Calculations on MgSc₂Sn₂ [P4/mbm, No. 127] with PBEsol yield a ΔEf of -0.56 eV/atom.

Calculations on LiTlO [C2/m] with RPA@r²SCAN yield a ΔEf of -1.25 eV/atom.

With TM, we obtain for Y₂BiTe [Fd3̄m, No. 227] (remark: doubtful: it includes the strain energy of another functional's geometry) a ΔEf of -1.20 eV/atom.

With r2SCAN, we obtain for Mn₂FeNi₆ [C2/m, No. 12] a ΔEf of -0.13 eV/atom.